First-principles data

According to DFT (r2SCAN), AuF$_{4}$ (space group Fdd2, #43) has a convex hull distance ΔE$_{hull}$ of 39 meV/atom, a cohesive energy of 2.37 eV/atom, a crystallographic density D$_{x}$ of 6.52 g/cm3 and a heat of formation with spin-orbit effects included of -1.028 eV/atom.

At the r²SCAN+rVV10 level, InTeBr (space group P2$_{1}$/c, #14) shows a convex hull distance ΔE$_{hull}$ of 0.0 meV/atom, a cohesive energy of 2.90 eV/atom, a crystallographic density D$_{x}$ of 5.14 g/cm3 and a heat of formation with spin-orbit effects included of -0.683 eV/atom.